Computed values

| Crystal | Symmetry | System | Theory | Remark | Result | experiment |
|---|---|---|---|---|---|---|
| MgCuSn2H6 | Amm2 | - | PW91 | - | density of states within about 0.2 eV of the Fermi level 0.142 states/eV per atom | - |
| Mg4VN4 | P-43m | +2.4% biaxial strain in the (001) plane | LDA | - | density of states within about 0.2 eV of the Fermi level 0.361 states/eV per atom; spin polarisation near the Fermi level 95.40 %; largest spin moment on one atom 0.866 μB | - |
| orthorhombic PdAuSn8 | C222, orthorhombic | - | LDA | doubtful | density of states within about 0.2 eV of the Fermi level 0.447 states/eV per atom | - |
| alpha-Sn | - | uniaxially strained by +1.6% along [001], zero transverse strain | PBE | - | density of states within about 0.2 eV of the Fermi level 0.095 states/eV per atom | - |
| InGaAsSb | R3m | - | PBE+D3(BJ) | - | density of states within about 0.2 eV of the Fermi level 0.118 states/eV per atom | - |
| hexagonal ZrRuBi | P-62m, hexagonal | at 6 gigapascals | PBE | - | density of states within about 0.2 eV of the Fermi level 0.640 states/eV per atom | - |
| hexagonal SnSe | P6_3/mmc, hexagonal | - | PBE | doubtful | density of states within about 0.2 eV of the Fermi level 0.158 states/eV per atom | - |
| rhombohedral VNbCSi | R3m, rhombohedral | - | PBEsol | - | density of states within about 0.2 eV of the Fermi level 0.891 states/eV per atom; mean Fermi velocity 3.524 10⁵ m/s | - |
| Cu | - | - | r2SCAN | - | density of states within about 0.2 eV of the Fermi level 0.283 states/eV per atom; mean Fermi velocity 11.53 10⁵ m/s; shear modulus (Hill average) 57.46 GPa; Young's modulus (Hill average) 154.3 GPa; elastic constant C11 201.6 GPa; elastic constant C12 145.2 GPa | shear modulus = 46 GPa (298 K, annealed), Young's modulus = 129.8 GPa (isotropic), C11 = 170 GPa (fcc, single crystal, 298 K), C12 = 121 GPa (fcc, single crystal) |
| hexagonal LaAgLi | P-6m2, hexagonal | - | PBE | - | density of states within about 0.2 eV of the Fermi level 0.977 states/eV per atom; mean Fermi velocity 3.155 10⁵ m/s | - |
| cubic K2WCl6 | Fm-3m, cubic | - | PBE | - | density of states within about 0.2 eV of the Fermi level 1.238 states/eV per atom; shear modulus (Hill average) 6.19 GPa; Young's modulus (Hill average) 15.95 GPa; elastic constant C11 18.41 GPa; elastic constant C12 9.65 GPa; elastic constant C44 7.81 GPa | - |
| tetragonal NiCuAl2 | P4/mmm, tetragonal | - | AM05 | - | density of states within about 0.2 eV of the Fermi level 0.234 states/eV per atom; mean Fermi velocity 8.972 10⁵ m/s | - |
| orthorhombic CoPdSbAs | Pmm2, orthorhombic | (001) biaxial strain, ε = -2.4% | WC | - | density of states within about 0.2 eV of the Fermi level 0.580 states/eV per atom | - |
| tetragonal CaIn2Si2 | P4mm, tetragonal | - | AM05 | doubtful | density of states within about 0.2 eV of the Fermi level 0.164 states/eV per atom | - |
| trigonal Ti3Se4Te2 | P-3m1, trigonal | using the Hf3Se4Te2 cell parameters | LAK | doubtful | density of states within about 0.2 eV of the Fermi level 0.276 states/eV per atom | - |
| cubic ordered Hf0.25Zr0.75C | Pm-3m, cubic | -1% uniaxial deformation along [111] | PBEsol | - | density of states within about 0.2 eV of the Fermi level 0.132 states/eV per atom; energy relative to the unstrained cell 1.654 meV/atom; uniaxial stress, positive in tension -3.948 GPa | - |
| B2 AuY | Pm-3m | - | PBEsol | - | density of states within about 0.2 eV of the Fermi level 0.607 states/eV per atom; mean Fermi velocity 6.100 10⁵ m/s; shear modulus (Hill average) 32.66 GPa; Young's modulus (Hill average) 88.02 GPa; elastic constant C11 131.6 GPa; elastic constant C12 78.66 GPa | - |
| TaNbP2 | P-6m2 | - | TPSS | - | density of states within about 0.2 eV of the Fermi level 0.156 states/eV per atom; mean Fermi velocity 3.968 10⁵ m/s | - |
| AgBC | P63/mmc | - | LDA | - | density of states within about 0.2 eV of the Fermi level 0.146 states/eV per atom | - |
| monoclinic ordered W0.375Mo0.625 | C2, monoclinic | (001) biaxial strain, ε = +2.4% | LDA | - | density of states within about 0.2 eV of the Fermi level 0.601 states/eV per atom | - |
| hexagonal BiNbSe4 | P-6m2, hexagonal | (0001) biaxial strain, ε = -3.6% | r2SCAN | - | density of states within about 0.2 eV of the Fermi level 0.802 states/eV per atom | - |
| tetragonal MoPtSi | I4mm, tetragonal | - | LDA | - | density of states within about 0.2 eV of the Fermi level 0.879 states/eV per atom; mean Fermi velocity 3.856 10⁵ m/s | - |
| orthorhombic NbV | Cmmm, orthorhombic | (010) biaxial strain, ε = +2.4% | PBE | - | density of states within about 0.2 eV of the Fermi level 1.776 states/eV per atom; mean Fermi velocity 3.735 10⁵ m/s; energy relative to the unstrained cell 10.50 meV/atom; mean in-plane stress, positive in tension 3.662 GPa | - |
| cubic AuAl2 | Fm-3m, cubic | using the AuIn2 cell parameters | PBE | - | density of states within about 0.2 eV of the Fermi level 0.428 states/eV per atom; mean Fermi velocity 9.281 10⁵ m/s | - |